Within r2SCAN+rVV10, GaN(0001), with three F for every four top Ga atoms, after replacing 3.8 N per nm² by 3 F each (1.05 nm² cell) (remark: a rebuilt layer, which a real surface needn't reach; from a provisional projection; the polar slab has an unscreened field) is found to have an average ICOHP of intact back bonds to F and N before modification, for surface Ga that bonds to 1 added F of -5.13 eV and a mean back-bond ICOHP after the modification step for surface gallium bearing 1 added F (intact bonds to fluorine and nitrogen only) of -5.52 eV.